Computed values

crystal, symmetry, system, theory, remark, result
C14H20CuF12N2O2, "P2/c, No. 13", external pressure of 1.5 GPa, PBEsol+D3, -, calculated energy band gap 0.86 eV
Sr2InBi5, "I4/mmm, No. 139", -, GGA-PBEsol, without LO-TO splitting, ω_max(Γ) 125 cm⁻¹